{"formula": "Si(100)-(2×1), with one H on each dimer atom", "case": "band of the antisymmetric deformation of CH3 bonded to Al (4 modes per cell) at the reacting site after the step Si-H* + AlMe3 → Si-AlMe2* + CH4, 1.2 nm² cell", "xc": "rev-vdW-DF2", "remark": "not checked against measurements; the product may have lower forms", "infrared intensity per cell for polarization perpendicular to the surface [km/mol]": 4.6}
{"formula": "α-cristobalite SiO2(101) surface with 4.9 single silanol groups per nm²", "case": "band of the O-H stretch of hydrogen-bonded OH bonded to Si (the lower in wavenumber of 2 such; one mode per cell) at the reacting site after the step O-H* + SiMe2(NMe2)2 → O-SiMe2(NMe2)* + HNMe2, 1.6 nm² surface cell", "xc": "PBEsol", "remark": "not checked against measurements; the product may have lower forms; rough, from few k-points", "IR intensity per cell summed over both in-plane directions [km/mol]": 1500}